compound	symmetry	case	theory	remark	result
BeMg3S2Se2	R3m	(10-10) plane strained biaxially by -0.75%	DFT-r2SCAN	-	electron effective mass 0.27 m_0
Mn2CoPt2Fe3	Amm2	-	PBEsol+DMFT	-	maximum long-time d-shell magnetic moment in the paramagnetic phase 3.692 μB; largest instantaneous d-electron local moment 3.828 μB
MgGa2Se2S2	C2	-	MS2	doubtful	directional harmonic mean hole mass ⟨1/m_h*⟩⁻¹ 0.605 m_0
zirconium dialuminide	I4_1/amd	-	DFT-PBEsol	-	cell volume per atom 17.7 A^3/atom